Calculated properties

GaAs/In0.5Al0.4375Ga0.0625P on GaAs(001) by HSE06 + spin-orbit coupling -> CBM of In0.5Al0.4375Ga0.0625P relative to GaAs 0.219 eV
Ni2InO4 in Fd-3m by r²SCAN+U -> −ε_1/ε_2 at 633 nm 0.56, solar absorptance of an opaque sample 71 %, light transmittance τ_v of a 10 nm layer 86 %
monoclinic La(SeO3)2 in P2_1/c, #14 by r²SCAN shifted to the HSE06 gap -> direct absorption coefficient at 589 nm 19 per μm
monoclinic ordered Ba1.5Sr0.5NF in Cm, #8 by r2SCAN -> square root of the per-axis mean-square displacement (MSD) of Ba at 298 K 0.104 Å, square root of the per-axis mean-square displacement (MSD) of Sr at 298 K 0.098 Å, square root of the per-axis mean-square displacement (MSD) of N at 298 K 0.118 Å, square root of the per-axis mean-square displacement (MSD) of F at 298 K 0.146 Å
Ba2ZrTaS6 in P21/c by HSE06 + spin-orbit coupling -> undoped thermopower S at 300 K with relaxation time inversely proportional to the DOS -2 μV K⁻¹, undoped thermopower S at 600 K with relaxation time inversely proportional to the DOS -6 μV K⁻¹, undoped thermopower S at 900 K with relaxation time inversely proportional to the DOS -9 μV K⁻¹
monoclinic Na4PtO4 (sodium platinum oxide) in C2/m, #12 by r2SCAN -> Pt 5d electron count per atom (filled states) 7.7, occupied Pt 5d band center relative to the valence band maximum -4.33 eV, O 2p electron count per atom (filled states) 5.1, occupied O 2p band center relative to the valence band maximum -2.77 eV
Pt2AuBi8 in C2/m, 197Au Mössbauer spectrum by r²SCAN+rVV10 -> quadrupole splitting (QS) at the Au site -2.36 mm/s, zz component of the Au electric-field-gradient tensor in its principal axis system -22.0 ×10²¹ V/m², asymmetry parameter of the electric field gradient at Au 0.26
orthorhombic La2ZnO4 (lanthanum zinc oxide) in Pnma, #62, n-type carriers by r²SCAN + spin-orbit coupling -> Seebeck coefficient α for a doping density of 1e+21/cm³ at 600 K -30 μV K⁻¹
orthorhombic intermetallic CaIr2Ga5 in Immm, #71, 193Ir Mössbauer parameters by r2SCAN -> quadrupole splitting (QS) at the Ir site 2.99 mm/s, zz component of the Ir electric-field-gradient tensor in its principal axis system 17.5 ×10²¹ V/m², asymmetry parameter of the electric field gradient at Ir 0.82
La2Ti2O5Se2 in C2/m by r2SCAN -> square root of the per-axis mean-square displacement (MSD) of La at 298 K 0.076 Å, square root of the per-axis mean-square displacement (MSD) of Ti at 298 K 0.076 Å, square root of the per-axis mean-square displacement (MSD) of O at 298 K 0.090 Å, square root of the per-axis mean-square displacement (MSD) of Se at 298 K 0.083 Å
trigonal magnesium orthosilicate (Mg2SiO4) in P-3m1, #164, point defect V_{O}, site 6i at 0.19 0.81 0.22 by DD-RSH-CAM (remark: further charges may be stable) -> ε(+2/0) − E_v 5.32 eV, E_c − ε(+2/0) 3.79 eV
monoclinic Ba2BiSbO6 in C2/m, #12, point defect La_{Ba} by r²SCAN with HSE06 band edges -> E_c − ε(+1/-1) 0.29 eV